Computed values

The reaction [C2H2O2]H* + RuO4 → [C2H2O2]ORuO2(OH)* at a full inhibitor layer of acetic acid (bound by AcOH + OH* → C2H3O2* + H2O; 0.7 per nm²) on methylated amorphous SiO2 with 2.8 × 10¹⁴ Si-CH3/cm² and 1.4 × 10¹⁴ OH/cm² (SiOCH model) (1.45 nm² cell, gas at 10 Pa) was studied in transition-state theory on ωB97M-V//r2SCAN+rVV10 (remark: not checked against measurements; its electronic state is in doubt; one patch of a glass that a learned potential made; the product can fall back, so it assumes a further step that takes 1 s; the slab may have a lower form; with estimated vibrations), where its log10 of the site-normalized net reaction rate in s⁻¹ at 150 °C, with competing channels neglected equals -9.9, its log10 of the site-normalized net reaction rate in s⁻¹ at 250 °C, with competing channels neglected equals -8.0 and its log10 of the site-normalized net reaction rate in s⁻¹ at 350 °C, with competing channels neglected equals -6.7.
Within transition-state theory on optB88-vdW//r2SCAN+rVV10, the reaction RuO4 → RuO3* + O* at a full inhibitor layer of pyridine (bound by pyridine → pyridine*; 2.5 per nm²) on bare (0001) face of ruthenium (1.57 nm² cell, gas at 10 Pa) (remark: not checked against measurements; an unconfirmed saddle; its electronic state is in doubt; other bonds change too; with estimated vibrations) is found to have a log10 of the site-normalized net reaction rate in s⁻¹ at 150 °C, with competing channels neglected of 4.3, a log10 of the site-normalized net reaction rate in s⁻¹ at 250 °C, with competing channels neglected of 4.3 and a log10 of the site-normalized net reaction rate in s⁻¹ at 350 °C, with competing channels neglected of 4.2.
Within transition-state theory on r2SCAN+rVV10, the reaction O-[C3H7Cl2Si]* + MoCl5 → O-MoCl4* + [C3H7Cl2Si]Cl at a full inhibitor layer of trichloro(propyl)silane (bound by Si(nPr)Cl3 + H* → SiC3H7Cl2* + HCl; 2.7 per nm²) on a-Al2O3 (7.2 OH/nm²) (1.11 nm² cell, gas at 10 Pa) (remark: not checked against measurements; one patch of a glass that a learned potential made; the slab has a lower form; with estimated vibrations) is found to have a log10 of the site-normalized net reaction rate in s⁻¹ at 250 °C, with competing channels neglected of -10.7, a log10 of the site-normalized net reaction rate in s⁻¹ at 400 °C, with competing channels neglected of -8.8 and a log10 of the site-normalized net reaction rate in s⁻¹ at 550 °C, with competing channels neglected of -7.6.
Within transition-state theory on r2SCAN+rVV10, the reaction Ru(C6H6)(chd) → C12H13Ru* + H* (by C-H scission; Ru(C6H6)(chd) = (benzene)(1,3-cyclohexadiene)ruthenium) on amorphous MoO3 slab with a surface OH density of 4.1 per nm², modeling the native oxide on molybdenum (1.46 nm² cell, gas at 10 Pa) (remark: this method missed its lab check on sticking probabilities; a by-product's leaving isn't counted; a lower path may exist; an upper limit; its electronic state is in doubt; one patch of a glass that a learned potential made; the product can fall back, so it assumes a further step that takes 1 s; with estimated vibrations) is found to have a log10 of the site-normalized net reaction rate in s⁻¹ at 150 °C, with competing channels neglected of -8.9, a log10 of the site-normalized net reaction rate in s⁻¹ at 250 °C, with competing channels neglected of -7.4, a log10 of the site-normalized net reaction rate in s⁻¹ at 350 °C, with competing channels neglected of -7.0 and a log10 of the site-normalized net reaction rate in s⁻¹ at 450 °C, with competing channels neglected of -8.1.
Within transition-state theory on HSE06-D3(BJ)//r2SCAN+rVV10, the reaction [C5H5N]H* + HfCl4 → [C5H5N]HfCl3* + HCl at a full inhibitor layer of pyridine (bound by pyridine + H* → C5H6N*; 1.4 per nm²) on a-TiO2 (4.1 OH/nm²) (1.46 nm² cell, gas at 10 Pa) (remark: not checked against measurements; a lower path may exist; an unconfirmed saddle; one patch of a glass that a learned potential made; the reference layer relaxed to a lower form; with estimated vibrations) is found to have a log10 of the site-normalized net reaction rate in s⁻¹ at 150 °C, with competing channels neglected of -6.9, a log10 of the site-normalized net reaction rate in s⁻¹ at 250 °C, with competing channels neglected of -3.0 and a log10 of the site-normalized net reaction rate in s⁻¹ at 350 °C, with competing channels neglected of -0.6.
Within transition-state theory on rev-vdW-DF2//r2SCAN+rVV10, the reaction [C4H9O3P]H* + MoO2Cl2 → [C4H9O3P]MoO2Cl* + HCl at a full inhibitor layer of butylphosphonic acid (bound by BuPO3H2 + H* → PC4H10O3* + H2; 5.1 per nm²) on H-terminated Si(100)-(2×1), one H per surface dimer atom (1.18 nm² cell, gas at 10 Pa) (remark: not checked against measurements; a chelated product may be lower; from a constrained structure, not a true saddle; the products lie above the transition state; with estimated vibrations) is found to have a log10 of the site-normalized net reaction rate in s⁻¹ at 250 °C, with competing channels neglected of -14.1, a log10 of the site-normalized net reaction rate in s⁻¹ at 400 °C, with competing channels neglected of -10.6 and a log10 of the site-normalized net reaction rate in s⁻¹ at 550 °C, with competing channels neglected of -8.5.
Within transition-state theory on r2SCAN+rVV10, the reaction O-H* + SiMe3Cl → O-SiMe3* + HCl (SiMe3Cl = chlorotrimethylsilane) on a-HfO2 (6.7 OH/nm²) (1.19 nm² cell, gas at 10 Pa) (remark: this method missed its lab check on sticking probabilities; a lower path may exist; one patch of a glass that a learned potential made; the adsorbed product is no minimum) is found to have a log10 of the site-normalized net reaction rate in s⁻¹ at 150 °C, with competing channels neglected of -1.9, a log10 of the site-normalized net reaction rate in s⁻¹ at 250 °C, with competing channels neglected of -1.6, a log10 of the site-normalized net reaction rate in s⁻¹ at 350 °C, with competing channels neglected of -1.3 and a log10 of the site-normalized net reaction rate in s⁻¹ at 450 °C, with competing channels neglected of -1.1.
Within transition-state theory on r2SCAN+rVV10, the reaction [C5H7O2]* + Hf(NMe2)4 → NMe2* + [C5H7O2]Hf(NMe2)3 (Hf(NMe2)4 = tetrakis(dimethylamido)hafnium) at a full inhibitor layer of acetylacetone (enol) (bound by Hacac + NH2* → C5H7O2* + NH3; 3.4 per nm²), less one molecule per cell, on a-Si3N4 with 4.3 NH2/nm² and 4.3 NH/nm² (1.16 nm² cell, gas at 10 Pa) (remark: not checked against measurements; from a constrained structure, not a true saddle; its edge-sharing tetrahedra may be unusually reactive; one patch of a glass that a learned potential made; the final products' energy is unknown; the slab has a lower form; with estimated vibrations) is found to have a log10 of the site-normalized net reaction rate in s⁻¹ at 150 °C, with competing channels neglected of -42.5, a log10 of the site-normalized net reaction rate in s⁻¹ at 250 °C, with competing channels neglected of -35.7 and a log10 of the site-normalized net reaction rate in s⁻¹ at 350 °C, with competing channels neglected of -31.0.
The reaction [C5H7O2]* + HfCp2Cl2 → Cl* + [C5H7O2]Hf(C5H5)2Cl* (HfCp2Cl2 = dichlorobis(cyclopentadienyl)hafnium) at a full inhibitor layer of acetylacetone (enol) (bound by Hacac → C5H7O2* + ½ H2; 2.7 per nm²) on bare Cu(111) (1.48 nm² cell, gas at 10 Pa) was studied in transition-state theory on r2SCAN+rVV10 (remark: not checked against measurements; a higher saddle may lie on the way; a product has no bond to the surface, and might desorb; an unconfirmed saddle; the product can fall back, so it assumes a further step that takes 1 s; with estimated vibrations), where its log10 of the site-normalized net reaction rate in s⁻¹ at 150 °C, with competing channels neglected equals -1.8, its log10 of the site-normalized net reaction rate in s⁻¹ at 250 °C, with competing channels neglected equals -1.7 and its log10 of the site-normalized net reaction rate in s⁻¹ at 350 °C, with competing channels neglected equals -3.0.
The reaction [C4H9S]* + MoCl5 → Cl* + [C4H9S]MoCl4 at a full inhibitor layer of butanethiol (bound by BuSH + OH* → C4H9S* + H2O; 5.6 per nm²) on Cu2O(100) with 5.6 bridging OH per nm² (a model of copper's native oxide) (1.43 nm² cell, gas at 10 Pa) was studied in transition-state theory on r2SCAN+rVV10 (remark: not checked against measurements; a higher saddle may lie on the way; a surface atom is drawn up, over an unknown barrier; from a constrained structure, not a true saddle; includes a rearrangement of the surface; other bonds change too; the adsorbed precursor is ionized, so this holds only at about one per cell; the top may be a constrained point on the way into the layer; with estimated vibrations), where its log10 of the site-normalized net reaction rate in s⁻¹ at 250 °C, with competing channels neglected equals -14.0, its log10 of the site-normalized net reaction rate in s⁻¹ at 400 °C, with competing channels neglected equals -10.9 and its log10 of the site-normalized net reaction rate in s⁻¹ at 550 °C, with competing channels neglected equals -8.8.
Within transition-state theory on rev-vdW-DF2//r2SCAN+rVV10, the reaction [C5H14NSi]* + SiH2(NEt2)2 → NEt2* + [C5H14NSi]SiH2(NEt2)* (SiH2(NEt2)2 = bis(diethylamino)silane) at a full inhibitor layer of (dimethylamino)trimethylsilane (bound by SiMe3(NMe2) → SiC5H14N* + ½ H2; 2.0 per nm²) on bare (110) face of molybdenum (1.54 nm² cell, gas at 10 Pa) (remark: not checked against measurements; from a constrained structure, not a true saddle; the final products' energy is unknown; with estimated vibrations) is found to have a log10 of the site-normalized net reaction rate in s⁻¹ at 150 °C, with competing channels neglected of -37.2, a log10 of the site-normalized net reaction rate in s⁻¹ at 250 °C, with competing channels neglected of -30.7 and a log10 of the site-normalized net reaction rate in s⁻¹ at 350 °C, with competing channels neglected of -26.3.
The reaction Mo(PhEt)2 → Mo(PhEt)* + PhEt* (Mo(PhEt)2 = bis(ethylbenzene)molybdenum) at a full inhibitor layer of aniline (bound by aniline → C6H6N* + ½ H2; 4.5 per nm²) on pristine (100) surface of TiN (1.78 nm² cell, gas at 10 Pa) was studied in transition-state theory on rev-vdW-DF2//r2SCAN+rVV10 (remark: not checked against measurements; a structure isn't fully relaxed; a surface atom is drawn up, over an unknown barrier; from a constrained structure, not a true saddle; its electronic state is in doubt; the final products' energy is unknown; with estimated vibrations), where its log10 of the site-normalized net reaction rate in s⁻¹ at 150 °C, with competing channels neglected equals -60.8, its log10 of the site-normalized net reaction rate in s⁻¹ at 250 °C, with competing channels neglected equals -49.5 and its log10 of the site-normalized net reaction rate in s⁻¹ at 350 °C, with competing channels neglected equals -41.8.
Within transition-state theory on optB88-vdW//r2SCAN+rVV10, the reaction Hf(NMe2)4 → C8H23HfN4* + H* (by C-H scission; Hf(NMe2)4 = tetrakis(dimethylamido)hafnium) at a full inhibitor layer of diethyl sulfide (bound by Et2S → C2H5S* + C2H5*; 2.7 per nm²), less one molecule per cell, on bare (110) face of tungsten (1.48 nm² cell, gas at 10 Pa) (remark: not checked against measurements; an unconfirmed saddle; assumes that the H is carried off; the inhibitors move aside, over an unknown barrier; with estimated vibrations) is found to have a log10 of the site-normalized net reaction rate in s⁻¹ at 150 °C, with competing channels neglected of 0.3, a log10 of the site-normalized net reaction rate in s⁻¹ at 250 °C, with competing channels neglected of -1.0 and a log10 of the site-normalized net reaction rate in s⁻¹ at 350 °C, with competing channels neglected of -1.9.
The reaction MoO2Cl2 → MoO2Cl* + Cl* at a full inhibitor layer of aniline (bound by aniline → C6H6N* + H*; 4.5 per nm²) on clean C54-TiSi2(001) (1.57 nm² cell, gas at 10 Pa) was studied in transition-state theory on r2SCAN+rVV10 (remark: not checked against measurements; from a constrained structure, not a true saddle; other bonds change too; the product can fall back, so it assumes a further step that takes 1 s; the slab has a lower form; the top may be a constrained point on the way into the layer; with estimated vibrations), where its log10 of the site-normalized net reaction rate in s⁻¹ at 250 °C, with competing channels neglected equals -5.2, its log10 of the site-normalized net reaction rate in s⁻¹ at 400 °C, with competing channels neglected equals -7.0 and its log10 of the site-normalized net reaction rate in s⁻¹ at 550 °C, with competing channels neglected equals -8.3.